Simulation summary

At the r2SCAN level, cleavage on the (011) plane of TiSi (space group Pnma) (FeB-type structure, axes b < c < a, cut between atomic planes 0.62 Å apart, with Si outermost on both sides) (remark: r2SCAN probably overstates the clean faces' magnetism) shows a cohesive stress at a rigid separation of 1.05 Å of 26.8 GPa, a cohesive stress at a rigid separation of 1.4 Å of 17.1 GPa, a cohesive stress at a rigid separation of 1.9 Å of 6.11 GPa, a cohesive stress at a rigid separation of 2.6 Å of 2.05 GPa and a cohesive stress at a rigid separation of 3.6 Å of 0.71 GPa.
At the r2SCAN level, cleavage along a (111) plane doped with Mo at Co sites in cobalt disilicide (CoSi2) (space group Fm-3m) (fluorite lattice, Mo sheet at 2.05 per nm² = 1 per 4 2D primitive cells, neutral cell, interplanar spacing at the cut 1.53 Å, Si termination on both cleaved faces) shows a cohesive stress at a rigid separation of 0.25 Å of 25.3 GPa, a cohesive stress at a rigid separation of 0.45 Å of 29.0 GPa, a cohesive stress at a rigid separation of 0.65 Å of 26.1 GPa, a cohesive stress at a rigid separation of 0.9 Å of 19.8 GPa, a cohesive stress at a rigid separation of 1.4 Å of 8.87 GPa and a cohesive stress at a rigid separation of 2.2 Å of 2.78 GPa.
At the r2SCAN level, (11-22) cleavage of elemental ruthenium (Ru) (space group P63/mmc) (interlayer spacing 1.14 Å at the cleavage plane) shows a cohesive stress at a rigid separation of 1.05 Å of 34.8 GPa, a cohesive stress at a rigid separation of 1.4 Å of 26.1 GPa, a cohesive stress at a rigid separation of 1.9 Å of 16.0 GPa, a cohesive stress at a rigid separation of 2.6 Å of 7.22 GPa and a cohesive stress at a rigid separation of 3.6 Å of 2.03 GPa.
According to r2SCAN, (110) cleavage of titanium(IV) oxide (TiO2) (space group I41/amd) (anatase structure, cut between atomic planes 1.34 Å apart, with Ti and O outermost on both sides) has a cohesive stress at a rigid separation of 1.05 Å of 24.5 GPa, a cohesive stress at a rigid separation of 1.4 Å of 16.6 GPa, a cohesive stress at a rigid separation of 1.9 Å of 8.70 GPa, a cohesive stress at a rigid separation of 2.6 Å of 3.28 GPa and a cohesive stress at a rigid separation of 3.6 Å of 0.76 GPa.